Simulation summary

1. SiH3Br/Mo(110) adsorption system: rev-vdW-DF2 (remark: this method missed its lab check on binding energies; some starts fell apart, so it may be short-lived) ΔG of adsorption at 200 °C and a pressure of 10 Pa, harmonic adsorbate model -1.37 eV, ΔG of adsorption at 300 °C and a pressure of 10 Pa, harmonic adsorbate model -1.12 eV, ΔG of adsorption at 400 °C and a pressure of 10 Pa, harmonic adsorbate model -0.87 eV